{"compound": "trimethyl(pyrrolidino)silane adsorbed on TiN(111), with a full layer of O in the places of the next N", "system": "coverage 1.08 per nm², intact", "method": "r2SCAN+rVV10", "remark": "an idealized termination; a bond of the surface opens", "shortest bond from adsorbate N to surface Ti [Å]": 2.09, "largest change in Si-N bond length on adsorption [Å]": 0.102, "largest change in C-N bond length on adsorption [Å]": 0.059, "largest change in Si-C bond length on adsorption [Å]": -0.016}
{"compound": "gaseous AlF⁺", "system": "doublet, cation of: aluminium monofluoride", "method": "ωB97X-D3(BJ)", "Hirshfeld charge on the Al atom [e]": 1.21, "Hirshfeld charge on the F atom [e]": -0.21, "Hirshfeld spin population on the Al atom": 0.93, "Hirshfeld spin population on the F atom": 0.07}